Calculated properties

With r2SCAN+rVV10, we obtain for monoclinic Ga2O3(100) covered by trigonal Ag2F(01-11), lattice match 2 a minimum distance across the interface d_min of 1.95 Å and an interface dipole Δ of 0.0381 eV. Calculations on ReO3-type ScF3(110) on top of tetragonal Bi2O2Se(103), lattice match 2 with r2SCAN+rVV10 with HSE06 band edges yield a valence band offset of the film with respect to the substrate of -4.58 eV and a conduction band offset of the film with respect to the substrate of 3.27 eV. Calculations on cubic CoAl2O4(110) covered by cubic ZnAl2O4(110) with r2SCAN+rVV10 yield a work of separation W_sep of 4.88 J m⁻², a minimum distance across the interface d_min of 1.91 Å and an interface dipole Δ of 0.0451 eV. With r2SCAN with HSE06 band edges, we obtain for Sc on Si(001) a barrier height ΦBn of 0.184 eV and a barrier height ΦBp of 0.935 eV. In experiments on Sc on Si, the Schottky barrier for electrons is 0.3 eV (lightly doped n-type, diode saturation current). In experiments on Sc on Si (amorphous, a-Si:H), the Schottky barrier for holes is 0.97 eV (film, hydrogenated amorphous Si, p-type, no intentional insulating layer, dark I-V). With r2SCAN meta-GGA, we obtain for rhombohedral yttrium orthoscandate (R-3) a volume of 13.0 Å³ per atom. Calculations on orthorhombic TiTaB3 (Cmcm) with r2SCAN meta-GGA yield a bulk elastic modulus of 279 GPa. With r2SCAN+rVV10 with HSE06 band edges, we obtain for VN(100)/monolayer antimonene (remark: this method failed a lab check: a barrier's change between two contacts, against spectra) a barrier height ΦBn of 0.441 eV and a barrier height ΦBp of 1.03 eV. Calculations on a Cd gate electrode on HfSiO4 with r2SCAN meta-GGA (remark: a learned potential made the glass; this method failed a lab check: effective work function on HfO₂) yield a metal gate effective work function of 4.04 eV. Calculations on α-CaF2(111) on top of cubic LiBr(100) with r2SCAN+rVV10 with HSE06 band edges yield a valence band offset of the film with respect to the substrate of -3.49 eV and a conduction band offset of the film with respect to the substrate of -0.131 eV. Calculations on the Si0.5625Ge0.375Sn0.0625/Si heterojunction, coherently strained to (001)-oriented Si with HSE06 + SOC yield a conduction band offset of the second layer with respect to the first layer of -0.0991 eV, a valence band offset of the first layer with respect to the second layer of 0.623 eV, a calculated energy gap of the first layer of 0.598 eV and a calculated energy gap of the second layer of 1.12 eV. With r2SCAN+rVV10, we obtain for B3 AlSb(110) covered by FeB-type TiB(001), lattice match 2 a minimum distance across the interface d_min of 2.13 Å and an interface dipole Δ of -0.776 eV. With r2SCAN+rVV10, we obtain for tetragonal SnO2(101) covered by rhombohedral PdCoO2(0001) (remark: this method failed a lab check: work of separation) a work of separation W_sep of 3.23 J m⁻². Calculations on B1 MgO(100) covered by P-Ti3AlC(100) with r2SCAN+rVV10 yield a minimum distance across the interface d_min of 2.19 Å and an interface dipole Δ of 2.55 eV. With r2SCAN meta-GGA, we obtain for TiCrB3 (Cmcm) a volume of 8.5 Å³ per atom. Calculations on orthorhombic AlInN2(010) [wurtzite (10-10)] covered by cubic SrO(100) with r2SCAN+rVV10 yield a work of separation W_sep of 1.07 J m⁻², a minimum distance across the interface d_min of 2.24 Å and an interface dipole Δ of -2.40 eV. Calculations on cubic NaCl(100) on top of tetragonal Cu2HgGeS4(001) with r2SCAN+rVV10 with HSE06 band edges yield a valence band offset of the film with respect to the substrate of -2.64 eV and a conduction band offset of the film with respect to the substrate of 2.96 eV. With r2SCAN meta-GGA, we obtain for the Si0.7La0.3O1.13N0.48/4H-SiC heterojunction (remark: a learned potential made the glass) a gate dielectric density of 3.90 g/cm³ and an ε_inf (insulator) of 3.31. With r2SCAN+rVV10, we obtain for trigonal MgI2(0001) covered by D0a Cu3Al(021) a minimum distance across the interface d_min of 3.11 Å and an interface dipole Δ of 0.701 eV. Calculations on CoAl(110) on Ta-ended Ta2AlC(0001) (211 MAX structure) with r2SCAN+rVV10 yield a work of separation W_sep of 5.04 J m⁻², a work of adhesion (capped at twice the metal surface energy) of 5.04 J m⁻², a contact angle θ of 27.9 ° and an interlayer distance at the interface of 2.20 Å. Calculations on a film of NiSi on GaP(100) with r2SCAN with HSE06 band edges (remark: this method failed a lab check: a barrier's change between two contacts on one III–V crystal; this method failed a lab check: a barrier's change between two nitrides or other such compounds on Si or Ge) yield a barrier height ΦBn of 1.18 eV and a barrier height ΦBp of 1.06 eV. Calculations on Y3NiRh2Al3 (P-62m) with DFT (PBEsol) yield a formation enthalpy of -0.79 eV atom⁻¹. Calculations on Ta5Si3 on Si(111) with r2SCAN meta-GGA yield an interfacial energy per unit area (γ_int) of 1.37 J m⁻². Calculations on tetragonal Co3CuSi8 (P4/mmm) with r2SCAN meta-GGA yield a volume of 12.8 Å³ per atom. Calculations on orthorhombic YGe(001) covered by hexagonal Co(0001) with r2SCAN+rVV10 yield a work of separation W_sep of 2.54 J m⁻², a minimum distance across the interface d_min of 2.40 Å and a junction contact potential of 1.82 eV.